Computed values

According to r²SCAN, orthorhombic Sc4CSe2 (space group Cmmm) has a bulk elastic modulus of 69 GPa.
According to r²SCAN, monoclinic PdAg8Au3 (space group P2/m) has a bulk elastic modulus of 121 GPa.
At the r²SCAN level, cubic Mn2TiGa (space group Fm-3m) shows a bulk elastic modulus of 86 GPa.
At the r²SCAN+rVV10 level, In2VTe4 (space group P-3m1) shows a bulk elastic modulus of 29 GPa.